Within LAK on r2SCAN geometries, substitutionally In-doped MgZnO<sub>2</sub> (Pmc21, 12.5% of Mg sites, 2.6×10²¹ cm⁻³) (ordered alloy, periodic array of neutral dopants, at the undoped r2SCAN lattice, no spin-orbit coupling) (remark: the same calculation in HSE06 missed its lab check; the Fermi level is uncertain) is found to have a Fermi level position above the VBM of 3.829 eV and a doping-induced increase in optical bandgap of 1.000 eV. Within HSE06 on r2SCAN geometries, cubic ZnS (F-43m) with Br on 6.25% of the S sites (1.6×10²¹ cm⁻³) (periodic array of neutral dopants, at the undoped r2SCAN lattice, no spin-orbit coupling) (remark: this method missed its lab check; the Fermi level is uncertain; the sampled k-points may miss some valleys) is found to have a Fermi level position above the VBM of 4.473 eV and a doping-induced increase in optical bandgap of 1.266 eV.